Computed values

At the PBEsol level, V2WRh [P4/mmm] shows an energy of formation of -0.20 eV per atom.

According to r2SCAN, tetragonal IrIn2O6 [P42/mnm] has a lattice constant a of 4.744 Å, a lattice constant c of 9.807 Å, a density of 7.791 g/cm³, a mean distance to the nearest neighbour of 1.960 Å and a shortest distance between two atoms of 1.873 Å.

At the r2SCAN level, monoclinic In2GaTe3 [C2/m] shows a mean distance from In to its 6 nearest neighbours of 3.076 Å.

At the HSE06 level, trigonal Pt5Cu7 [P3m1] shows an energy of formation of -0.16 eV per atom.

At the HSE06 level, monoclinic Cu2Al2SSe3 [C2] shows an energy of formation of -0.85 eV per atom.

According to HSE03, tetragonal GdCu2Ge2(100) [I4/mmm] (slab thickness = 8.1 Å) has a density of states within about 0.2 eV of the Fermi level of 0.417 states/eV per atom, a spin polarisation near the Fermi level of 27.45 % and a largest spin moment on one atom of 7.264 μB.

According to r2SCAN, the (010) surface of La6ZnIn5 [Cmmm] (16.4 Å film) (remark: doubtful: the cells may differ in a second way, such as a distortion that only some of them made, so their differences needn't come from the stated change) has a density of states within about 0.2 eV of the Fermi level of 0.583 states/eV per atom.

At the HSE06 level, monoclinic CuSnBiTe3(010) [P21/m] (slab thickness = 4.2 Å) (remark: doubtful: this k-mesh is coarse for a metal) shows an ionization potential of 5.13 eV.

At the LDA level, a neutral As vacancy defect (VAs) (next to 4 Nb and 2 Ta) in monoclinic TaNb7As3P5 [C2] (32-site supercell, all Δμ = 0 relative to the elemental phases) (remark: doubtful: it includes the strain energy of another functional's geometry) shows a defect formation energy of 4.29 eV.

At the r2SCAN level, monoclinic InGa5As3Sb3 [Pm] shows a lattice constant a of 7.337 Å, a lattice constant b of 4.223 Å and a lattice constant c of 10.38 Å.

According to rVV10, a sheet of TeSe2 [C2/m] (2 layers) has an electron affinity of 4.42 eV.

According to PBEsol, tetragonal K2NiO2 [I4/mmm] has a net moment of 0.40 μB per atom.

According to HSE06, a (110) slab of MnFeAl2 (thickness ≈ 8 Å) has a net moment of 1.52 μB per atom.

According to TM, orthorhombic PtAu3(110) [Pmmm] (slab thickness = 7.0 Å) (remark: doubtful: it includes the strain energy of another functional's geometry) has a surface energy of 1.42 J/m².

At the HSE06 level, orthorhombic PtPd8Sn2(001) [Immm] (slab thickness = 17.8 Å) shows a density of states within about 0.2 eV of the Fermi level of 0.368 states/eV per atom.

At the PBEsol level, MgTaIrZn [F-43m] shows a volume of 15.4 Å³ per atom.

At the r2SCAN level, orthorhombic ScZr5Rh6(010) [Cmmm] (slab thickness = 13.8 Å) shows a density of states within about 0.2 eV of the Fermi level of 0.610 states/eV per atom.

According to HISS, a neutral F interstitial in elpasolite-type K2LiFeF6 [Fm-3m] (30-atom cell) (remark: doubtful) has a calculated widest gap near the Fermi level of 1.964 eV.

At the PBEsol level, cubic ZnPb3Se4 [Pm-3m] shows a density of states within about 0.4 eV of the Fermi level of 0.213 states/eV per atom and a highest zone-centre vibration of the computed cell of 118.1 cm⁻¹.

At the PBEsol level, Br incorporated on the O sublattice (BrO) in rutile TiO2 [P42/mnm] (Br doping level: 3.12%) (remark: doubtful: the moment doesn't fit the electron count, so bands are partly filled on this k-mesh) shows a net spin moment of the cell of 0.786 μB and a largest spin moment on one atom of 0.088 μB.

According to HSE12s, rhombohedral PtPd2Au(10-10) [R-3m] (slab thickness = 8.0 Å) has a work function of 5.26 eV.

According to HSE06, monoclinic HfV5 [P2/m] has a volume of 14.7 Å³ per atom.

According to TM, rhombohedral FrNbF6(11-20) [R-3] (slab thickness = 8.1 Å) (remark: doubtful: it includes the strain energy of another functional's geometry) has a surface energy of 0.12 J/m².

According to HSE06, a (110) slab of Ta2S3 (about 11 Å thick, with vanadium in place of the outermost tantalum) has an ionization potential of 3.50 eV.

At the TASK level, tetragonal AlB2As3(100) [I-4m2] (slab thickness = 5.3 Å) shows a work function of 4.87 eV.

At the PET-OMat-S (machine-learned potential) level, NpSb [Fm-3m] shows a bulk modulus of 56 GPa.

According to HSE06, monoclinic Ge7S2Se2Te3 [Cm] has a calculated widest gap near the Fermi level of 0.610 eV and a calculated gap between filled and empty levels of 0.610 eV.

At the PBEsol level, Au incorporated on the Pt sublattice (AuPt) in cubic Ti6PtSn [Pm-3] (1 of 4 replaced) shows a substitution energy of 0.89 eV.

At the GAM level, orthorhombic NbCo(001) [Pnma] (slab thickness = 5.0 Å) (remark: doubtful: it includes the strain energy of another functional's geometry) shows a surface energy of 2.72 J/m².

At the r²SCAN+rVV10 level, Hf4Ni7PdSn4 [P-43m] shows a density of states within about 0.4 eV of the Fermi level of 0.496 states/eV per atom and an energy of mixing from HfPd2Sn and HfNi2Sn in the Fm-3m structure of 12.68 meV/atom.

At the LDA level, a neutral P vacancy defect (VP) in NiAs-type AlP [P63/mmc] (48-atom supercell) shows a density of states within about 0.4 eV of the Fermi level of 0.153 states/eV per atom.

At the HSE06 level, Hg incorporated on the Cu sublattice (HgCu) (site 2 of 3) in triclinic Ag3Cu3P2S8 [P1] (1 of 6 replaced) shows a substitution energy of 1.93 eV.